DFT results

step with initial state cyclo[C(C(C)(CH₃))CHCHC(CH₂)CHCH]* and final state cyclo[C(C(C)(CH₃))CHCHC(CH)CHCH]* + H* on Ru (101̄1) | RPBE//rev-vdW-DF2 (remark: not checked against measurements) | reaction energy relative to isolated adsorbed species, without coadsorbate interactions 0.01 eV
bare Mo(110), reaction [C6H17N2Si]* + Mo(C6H6)2 → [C6H17N2Si]Mo(C6H6)* + C6H6 at a full inhibitor layer of bis(dimethylamino)dimethylsilane (bound by SiMe2(NMe2)2 → SiC6H17N2* + ½ H2; 2.0 per nm²), 1.54 nm² cell | r2SCAN+rVV10 (remark: not checked against measurements; a structure isn't fully relaxed) | ΔEr for non-interacting reactants going to non-interacting products 2.27 eV